Formula  Symmetry  Case  Method  Remark  Change in work of separation per Hf solute atom vs. the undoped crystal, without surface relaxation [eV]  Peak cohesive stress in unrelaxed cleavage, approximated by the stress at r2SCAN's peak-stress opening [GPa]  Relative shift of the maximum traction from the pure-crystal value, estimated at the opening of maximum traction in r2SCAN [%]
Cu  Fm-3m  (111) cleavage through a layer of substitutional Hf on Cu sites, Hf areal density 4.52 nm⁻², i.e. 1 per 4 in-plane primitive cells, uncharged cell, interlayer spacing 2.06 Å at the cut  RPBE on rescaled r2SCAN geometries  not checked against measurements  -0.03  16.9  -2.5